vdW-DF2 predicts that acetylacetone (enol) adsorbed on bare cubic TaN(100), distorted (coverage 0.65 per nm², reacted: split into C5H7O (on Ta) and OH (on Ta), 1 C-O bond opened) (remark: the same calculation in r2SCAN+rVV10 missed its lab check; the thin slab distorts; the surface is metastable, as it has a lower form; other products may be lower) has an E_ads for reactive adsorption from the gas phase (negative if exothermic) of -3.79 eV.
optB88-vdW//r²SCAN+rVV10 gives the reaction Mo(NMe2)4 → C8H23MoN4* + H* (by C-H scission, on the surface's metal atoms; Mo(NMe2)4 = tetrakis(dimethylamido)molybdenum) on clean TiN (100) facet (A = 1.16 nm² per cell) (remark: not checked against measurements; other bonds change too) an E(adsorbed products) − E(separated reactants) of -3.36 eV.
LAK on r²SCAN geometries predicts that an O atom (bonded to 2 In, 1 Ga and 1 Zn; 3.34 Å from the defect) at an O vacancy (charge 0; the missing O was bonded to 1 In, 1 Ga and 1 Zn; nearest metals Ga at 1.8 Å, In at 2.1 Å, Zn at 2.4 Å, Ga at 2.8 Å and Ga at 3.2 Å) in InGaZnO4 (amorphous) (remark: such values missed their lab check; a learned potential made the glass; it may ionize in a larger cell) has a ¹⁷O QCC (C_Q) of -2.00 MHz.
PBE0-D3(BJ) gives the gas-phase reaction BiH2(NEt2) → BiH3 + EtN=CHMe (remark: not checked against measurements) a molar enthalpy of reaction, Δ_rH_m, at 298 K of 46.5 kJ/mol and an entropy of reaction at 298 K and 1 bar of 164 J/(mol K).
rev-vdW-DF2//r²SCAN+rVV10 predicts that the reaction MoOCl4 → MoCl4* + O* at a full inhibitor layer of aniline (bound by aniline → C6H6N* + ½ H2; 2.6 per nm²) on clean (110) facet of Mo (A = 1.54 nm² per cell) (remark: not checked against measurements; from a constrained structure, not a true saddle) has a ΔE‡ relative to the separated reactants of -0.56 eV and a transition-state destabilization by the inhibitor (positive if raised), inhibited minus uninhibited surface at their respective best sites of 5.09 eV.
r²SCAN + spin-orbit coupling + Boltzmann transport predicts that NiAs-type PtPb (remark: the same calculation in r2SCAN missed its lab check) has a ρa(295 K), phonon-limited of 17.2 μΩ·cm, a c-axis phonon-limited resistivity at 295 K of 37.1 μΩ·cm and a direction-averaged phonon-limited resistivity at 295 K of 20.9 μΩ·cm.
HSE06//r²SCAN+rVV10 predicts that the reaction HF(g) → HF(surface, split or whole) on fluorinated rutile SnO2 (110) facet (initially 4.7 bridging and 4.7 terminal F/nm²) at a surface uptake of 4.7 HF/nm² (surface area of 1.29 nm² per cell) (remark: not checked against measurements; a rebuilt layer, which a real surface needn't reach; sensitive to the slab's thickness) has a mean ΔE_rxn from zero up to this coverage of -0.41 eV and a mean reaction energy between 3.1 nm⁻² and this coverage of -0.40 eV.
r²SCAN gives the V_C defect in 4H-SiC (at the k site of C, total magnetic moment 0 μ_B for q = 0 and 1 μ_B for q = -1) (remark: a lower electronic state was found; one charge is never the lowest (negative U); such values missed their lab check) a Franck–Condon shift dFC in charge state 0, from the geometry of charge state -1 of 0.72 eV, a Huang–Rhys factor S for relaxation in charge state 0 from the geometry of charge state -1 of 20, a ħΩ (charge 0, 0/-1 configuration coordinate) of 33 meV, a Franck–Condon shift dFC in charge state -1, from the geometry of charge state 0 of 0.52 eV, a Huang–Rhys factor S for relaxation in charge state -1 from the geometry of charge state 0 of 17 and a ħΩ (charge -1, 0/-1 configuration coordinate) of 27 meV.